{"formula": "COS on fluorinated m-HfO2(-111), surface F density 18.3 × 10¹⁴ cm⁻²", "case": "coverage 0.76 per nm², intact", "xc": "r2SCAN+rVV10", "remark": "the surface is metastable, as it has a lower form; a bond of the surface opens", "closest bonding distance of adsorbate O to surface Hf [Å]": 2.51, "largest adsorption-induced change in S-C bond length [Å]": -0.022, "largest adsorption-induced change in C-O bond length [Å]": 0.016}